Calculated properties

Formula; Symmetry; System; experiment; Functional; Remark; Result
orthorhombic Cu2CoGeAs3; No. 44; -; -; r2SCAN+rVV10; -; formation enthalpy 0.09 eV per atom
rhombohedral dinickel trioxide; No. 167; -; -; r2SCAN; -; atomic volume 8.9 Å^3/atom
monoclinic Sb2SiS6; No. 15; -; -; r2SCAN+rVV10; -; formation enthalpy -0.43 eV per atom
orthorhombic Mn2HfMg; No. 26; -; -; r2SCAN; -; "maximum atomic magnetic moment μ_max 3.54 μB; saturation magnetization 0.00 T; absolute spin polarisation at the Fermi level 0.00 %; min(E_non-FM) − EFM -101 meV per magnetic atom"
monoclinic Ta4Hf2CaSrO12; No. 11; -; -; r2SCANh; -; theoretical energy gap 0.17 eV
orthorhombic iron trifluoride; No. 51; -; FeF3 (trigonal, R-3c): formation enthalpy -1042 kJ/mol; r2SCAN+U; -; formation enthalpy -2.48 eV per atom
tetragonal ScKO2; No. 122; -; ScKO2 (α-NaFeO2 type, R-3m): density 3.46 g/cm³ (powder); r2SCAN; -; "ρ 2.73 g/cc; E_compound − E_competing phases 100 meV/atom; cohesion energy 5.56 eV per atom"
Ti3NbMn6Al2; P3m1; (0001) surface; -; r2SCAN; -; surface energy 2.37 J m-2
BaY2TiO6; Pc; -; -; r2SCAN; -; "ρ 5.63 g/cc; E_compound − E_competing phases 95 meV/atom; cohesion energy 6.75 eV per atom"
trigonal Co3ScBa; No. 156; -; -; r2SCAN; the magnetic order is undecided; net spin moment 0.81 Bohr magnetons per atom
triclinic Mo4AlN8; No. 2; spin polarisation off; -; r2SCAN; -; formation enthalpy -0.47 eV per atom
hexagonal Ti3B4C; No. 194; -; -; r2SCAN; -; "ρ 4.62 g/cc; E_compound − E_competing phases 9 meV/atom; cohesion energy 6.88 eV per atom; total density of states (TDOS) at EF 0.12 per eV per atom"
monoclinic silver tellurite; No. 14; (110)-oriented surface; -; r2SCAN; -; surface energy 0.33 J m-2
monoclinic SnCr6Ca; No. 11; -; -; r2SCAN; -; "ρ 5.57 g/cc; E_compound − E_competing phases 63 meV/atom; cohesion energy 3.41 eV per atom; total density of states (TDOS) at EF 0.18 per eV per atom"
monoclinic TiMgLuH7; No. 14; -; -; r2SCAN+rVV10; -; "ρ 5.16 g/cc; E_compound − E_competing phases 52 meV/atom; cohesion energy 3.25 eV per atom; total density of states (TDOS) at EF 0.10 per eV per atom"
monoclinic MoZr3N5; No. 11; -; -; r2SCAN; -; atomic volume 12.6 Å^3/atom